DFT results

* bare amorphous InGaZnO4, etch step *In + *OH + HF(g) → *In-F + H2O(g) (HF turning OH into H2O, with its F going to In; once the site has reacted with 1 HF), 1.16 nm² cell: r2SCAN+rVV10 (remark: one patch of a glass that a learned potential made) QTAIM charge of the reacting In atom in the transition state 1.96 e, QTAIM charge of the reacting O atom in the transition state -1.29 e, QTAIM charge of the reacting Ga atom in the transition state 1.94 e, QTAIM charge of the reacting F atom in the transition state -0.74 e, QTAIM charge of the reacting H atom in the transition state 0.70 e